{"formula": "Li4ZnAlAs3", "sg": "Cm", "xc": "DFT-r2SCAN", "magnetization M [μ_B/atom]": 0.00}
{"formula": "La3Ni3Si7", "sg": "Amm2", "xc": "DFT-r2SCAN", "crystallographic density D_x [g/cm^3]": 5.75, "formation energy ΔE_cp relative to the most competing phases [meV atom⁻¹]": -3, "E_coh [eV atom⁻¹]": 5.27, "DOS at E_F [per eV per atom]": 0.29}